1. aluminum nitride (AlN), Sc-N pair (Sc_Al–Nᵢ), charge 0, spin 1/2, about Cs symmetry, nucleus: Al with 4 N at 1.87 to 1.90 Å, 4.49 Å from the atom with the most spin, mean of 2 alike: DD-PBE0 on HSE06 geometries (remark: the isotropic part lacks core polarization) ²⁷Al Fermi contact coupling A_iso 12.3 MHz, axial part b of the aluminum-27 hyperfine interaction (A∥ = A_iso + 2b) 1.27 MHz
2. sapphire (Al₂O₃), Al-site Tc (Tc_Al), charge +1, spin 3/2, about C3 symmetry, nucleus: Al with 6 O at 1.85 to 1.97 Å, 3.3 Å from the atom with the most spin, mean of 3 alike: HSE06 (remark: the isotropic part lacks core polarization) ²⁷Al Fermi contact coupling A_iso 4.35 MHz, axial part b of the aluminum-27 hyperfine interaction (A∥ = A_iso + 2b) 0.78 MHz